Calculated properties

CoIr$_7$ [Fm$\bar{3}$m, no. 225], rhodium incorporated on the cobalt sublattice (RhCo), 1-in-4 replacement; PBEsol; mean density of states in a window of roughly ±0.4 eV centred on E$_F$ 1.090 states/eV per atom; near-E$_F$ spin polarization 5.09 %; highest spin moment of any atom 1.315 μB